alpha-Cu(IO3)2 by Boltzmann equation in r²SCAN+U+rVV10 (remark: without scattering by spins) → smallest principal value of the r2SCAN+U+vdW lattice thermal conductivity tensor at 300 K 1.56 W/(m·K), phonon thermal conductivity anisotropy factor at 300 K (most over least conductive direction, vdW-corrected r2SCAN+U) 1.75, orientation-averaged phonon thermal conductivity at 300 K calculated with vdW-corrected r²SCAN+U 2.06 W/(m·K)
BaPtAs2 (space group Cmcm) by r2SCAN → ρ 8.52 g/cm3, ΔE vs. competing phases 26 meV per atom, cohesion energy 4.33 eV/atom, D(EF) 0.32 per eV per atom
Hf2ZnN (space group Cmcm) by r²SCAN, harmonic → highest phonon frequency calculated with r2SCAN 619 cm-1, minimum r2SCAN phonon frequency at cell-doubling zone-boundary points (negative if imaginary) 11 cm-1, r2SCAN ratio of the top to the bottom of the first phonon gap (1 if gapless) 2.04, CV per unit volume at 298 K (r²SCAN, harmonic) 2.42 MJ/(m³·K)
Cs3Mn3V4O16 (space group P-1) by r²SCAN+U (remark: without scattering by spins) → κL along a at 300 K (BTE, r2SCAN+U) 1.09 W/(m·K), κ_lat,b (300 K, BTE, r²SCAN+U) 1.08 W/(m·K), κL along c at 300 K (r2SCAN+U, phonon BTE) 0.40 W/(m·K), lattice thermal conductivity along the most conductive direction at 300 K (BTE, r2SCAN+U) 1.28 W/(m·K), average lattice thermal conductivity of the isotopically pure crystal at 300 K (BTE, r2SCAN+U) 0.87 W/(m·K)
SnB4O7 (space group Pmn2_1) by HSE06 → calculated lowest direct bandgap 5.42 eV, ρ 4.45 g/cm3, ΔE vs. competing phases 10 meV per atom; vs lab value: density = 4.44 g/cm³ (β, calculated from X-ray cell)
Y2RhSi2 (space group C2/m) by r2SCAN → maximum local magnetic moment 0.17 μ_B, magnetisation μ0M 0.07 T, modulus of the electron spin polarization P(EF) 29 %
Li8SiO6 (space group P6_3cm) by HSE06 (remark: without LO-TO splitting) → highest Γ-point phonon frequency 946 cm-1
PtGeSe (space group Pca2_1) by HSE06 → calculated lowest direct bandgap 1.54 eV
GaGeO3 (space group P-31m) by r²SCANh → calculated lowest direct bandgap 3.91 eV, ρ 5.06 g/cm3, ΔE vs. competing phases 62 meV per atom
Ga2VO4 (space group Imma) by r²SCAN+U+rVV10 → maximum local magnetic moment 2.14 μ_B, magnetisation μ0M 0.00 T, modulus of the electron spin polarization P(EF) 0.00 %, magnetic energy difference ΔE = E_other − EFM (lowest-energy other order) -123 meV per magnetic atom
CsPaO3(1 1 0) (space group Pm-3m) by r2SCAN → E_surf 0.87 J/m²
ordered In0.25Al0.75N (space group Cm) by r2SCAN → E_f -1.16 eV/atom
Sr3Cu2Si3 (space group Cmcm) by r2SCAN → V/N 23.8 Å^3/atom
Sc4As3S (space group Cmmm) by r2SCAN → r2SCAN resistivity of a square wire of width 8 nm at 300 K, including any spin-orbit correction 32.0 μΩ·cm, Drude momentum relaxation time of electrons at 300 K in r2SCAN, with any spin-orbit coupling correction included 19.3 fs, phonon-limited resistivity at 77 K from the Ziman formula (r2SCAN, including any spin-orbit correction) 1.59 μΩ·cm, plasma energy ħω_p calculated with r2SCAN, including any SOC shift 3.90 eV, d ln ρe-ph/dT at T = 300 K (r2SCAN, SOC-corrected where applicable) 0.391 % per K, resistivity anisotropy ρ_max/ρ_min 1.05
CaCu2O4 (space group I4_1/amd) by r²SCAN+U → ρ 4.23 g/cm3, ΔE vs. competing phases 132 meV per atom
ordered Mg0.5Zn0.5SnSb2 (space group I-4) by r²SCAN+rVV10 → maximum directional lattice thermal conductivity at 300 K from the Boltzmann transport equation with r2SCAN 8.20 W/(m·K)
Ba8Ca3Nb5O24 (space group I4/mmm) by r²SCAN, for the best-conducting or the mean polarisation (remark: above a zero of ε1 at 0.41 eV that is too damped to count) → lowest plasmon energy (best-conducting or mean polarization) 12.98 eV
NiSb2O4 (space group P42/mbc), (100) surface by r²SCAN+U → E_surf 0.49 J/m²
ScSi(1 1 0) (space group Pnma) by r2SCAN → E_surf 1.45 J/m²
Y3Ru2Ga9 (space group Immm) by r2SCAN → magnetization M 0.00 Bohr magnetons per atom
UAlGe2 (space group P4/mmm), gap: HSE06, wavelength: 248, period: 100, width: 30, height: 150 by r²SCAN, with independent particles → n (film, λ = 248 nm) 2.30, thin-film extinction coefficient (k) at λ = 248 nm 2.63
Ba3SeO6 (space group R-3), gap: HSE06 by r²SCAN with the gap of HSE06, with independent particles → n (film, λ = 193 nm) 2.30, thin-film extinction coefficient (k) at λ = 193 nm 0.33
B1 SrO, temperature: 300 by r2SCAN → maximum directional lattice thermal conductivity at 300 K from the Boltzmann transport equation with r2SCAN 13.35 W/(m·K), direction-averaged phonon thermal conductivity of the isotopically pure crystal at 300 K from the Boltzmann transport equation with r2SCAN 13.40 W/(m·K), r2SCAN BTE 4ph share of heat-carrying phonon scattering at T = 300 K 12.1 %, MFP below which phonons contribute 50% of κ_lat at 300 K (r²SCAN, BTE) 99.1 nm, a-axis lattice thermal conductivity at 300 K (r2SCAN, phonon BTE) 13.35 W/(m·K), κL along b at 300 K (r2SCAN, phonon BTE) 13.35 W/(m·K); vs lab value: thermal conductivity = 10 W/(m K) (ceramic, 298 K)
SrAs2O6 (space group P-31m) by PBEsol → bulk modulus K 119 GPa